Computed values

formula; case; method; remark; transition level above valence band of amorphous InGaZnO4 (+4/0) [eV]
V_O–2H complex near the a-SiO₂/a-InGaZnO₄ interface in model 2; in the amorphous SiO₂, 5.7 Å away from interface 1; TASK; "one site in one model; the passivant doesn't stay bonded at the defect; includes a wider rearrangement of the stack; its depth differs with its charge; the same calculation in HSE06 missed its lab check"; 0.68